DFT results

MnPd6Ta (P4/mmm); DFT-r2SCAN (remark: without LO-TO splitting); maximum zone-center phonon frequency (no LO-TO splitting): 213 cm^-1
AgAsNa2S4 (I-4); PET-MAD-S 1.6 (machine-learned potential) (remark: without LO-TO splitting); maximum zone-center phonon frequency (no LO-TO splitting): 393 cm^-1
Be5Hg2S7 (I-4m2); DFT-PBEsol (remark: without LO-TO splitting); maximum zone-center phonon frequency (no LO-TO splitting): 624 cm^-1
CInNbTi (P-3m1); MACE-MPA-0 (machine-learned potential) (remark: without LO-TO splitting); maximum zone-center phonon frequency (no LO-TO splitting): 531 cm^-1
Al2CdNi3 (P4/mmm); PET-OMat-S (machine-learned potential) (remark: without LO-TO splitting); maximum zone-center phonon frequency (no LO-TO splitting): 334 cm^-1
KRbSZn (F-43m); DFT-HSE06 (remark: without LO-TO splitting); maximum zone-center phonon frequency (no LO-TO splitting): 115 cm^-1
BaPd3Ni2 (P6/mmm); PET-OMat-S (machine-learned potential) (remark: without LO-TO splitting); maximum zone-center phonon frequency (no LO-TO splitting): 233 cm^-1
Ag2KPSe4 (I222); SevenNet-l3i5 (machine-learned potential) (remark: without LO-TO splitting); maximum zone-center phonon frequency (no LO-TO splitting): 367 cm^-1
Cr7Ni (Im-3m); PET-OMat-S (machine-learned potential) (remark: without LO-TO splitting); maximum zone-center phonon frequency (no LO-TO splitting): 329 cm^-1
Ba2Cl2OS (C2); rev-vdW-DF2 (remark: without LO-TO splitting); maximum zone-center phonon frequency (no LO-TO splitting): 690 cm^-1
Au2Se3Si (Cmc2_1); DFT-PBEsol (remark: without LO-TO splitting); maximum zone-center phonon frequency (no LO-TO splitting): 429 cm^-1
AuCoRh (P4/nmm); MACE-MPA-0 (machine-learned potential) (remark: without LO-TO splitting); maximum zone-center phonon frequency (no LO-TO splitting): 204 cm^-1